Calculated properties

Formula & Space group & System & Method & Cleavage energy [J/m2] \\
\hline
2H epsilon-GaSe & - & 2D slab, N = 2 layers & PBE+D3(BJ) & 0.30 \\
CdI2-type Se$_{2}$Sn & - & 2D slab, N = 5 layers & SevenNet-l3i5+D3(BJ) (machine-learned potential) & 0.34 \\
SSeW & C2/m, no. 12 & 2D slab, 1 ML & PET-OMAD-S+D3(BJ) (machine-learned potential) & 0.89 \\
Cl$_{2}$CrO$_{2}$V & Pmm2, no. 25 & 2D slab, N = 2 layers & rev-vdW-DF2 & 0.22 \\